Calculated properties

[r²SCAN+rVV10] amorphous SiO2 of low density, reaction Si-O + NH3 → Si-NH2 + H-O of one molecule with one Si-O bond, at one 1.63 Å bond picked for a low transition state and for a low product, with the attacked Si bonded to 4 O, and the leaving O to 2 Si at an angle of 160° to the bond, before the molecule comes (remark: the glass is a bond-switching model): Bader charge of the attacked Si = 3.26 e, Bader charge of the leaving O = -1.64 e
[r²SCAN+rVV10] hydrogenated amorphous silicon carbide (SiC:H) with 42% H (modelled as Si40C44H60), reaction Si-H + CH3OH → Si-OCH3 + H2 of one molecule with one Si-H bond, at one 1.49 Å bond picked as typical, with the attacked Si bonded to 1 H and 3 C, and the leaving H to 1 Si, in the product (remark: the glass is a bond-switching model): Bader charge of the attacked Si = 2.92 e, Bader charge of the molecule's O = -1.40 e
[r²SCAN+rVV10] non-crystalline SiO2 with 1 mol of OH per 6 mol of Si (simulation cell Si36O75H6), reaction Si-O + HBr → Si-Br + H-O of one molecule with one Si-O bond, unreacted molecule beside one Si–O bond (1.63 Å, chosen for a low saddle-point energy), Si under attack 4-fold coordinated by O, leaving O 2-fold by Si at 136° to the bond (remark: the glass is a bond-switching model): Bader charge of the attacked Si = 3.26 e, Bader charge of the leaving O = -1.61 e, Bader charge of the molecule's Br = -0.20 e, Bader charge of the transferred H = 0.23 e
[r²SCAN+rVV10] HfSiO4 glass, reaction Si-O + H2S → Si-SH + H-O of one molecule with one Si-O bond, bare site, one Si–O bond (1.6 Å, Si–O–Si angle 130°) chosen for a low-lying TS, with 4 O around the Si to be attacked and 2 Si around the leaving O (remark: a learned potential made the glass): Bader charge of the attacked Si = 3.25 e, Bader charge of the leaving O = -1.63 e
[r²SCAN+rVV10] porous OSG (SiCOH) with CH3/Si = 2/3 (Si27C18O45H54 cell), reaction Si-O + CH3OH → Si-OCH3 + H-O of one molecule with one Si-O bond, unreacted molecule next to one representative bond, d(Si–O) = 1.62 Å, ∠Si–O–Si = 150°, attacked Si bound to 3 O + 1 C, leaving O to 2 Si (remark: the glass is a bond-switching model): Bader charge of the attacked Si = 3.15 e, Bader charge of the leaving O = -1.64 e, Bader charge of the molecule's O = -1.17 e, Bader charge of the transferred H = 0.61 e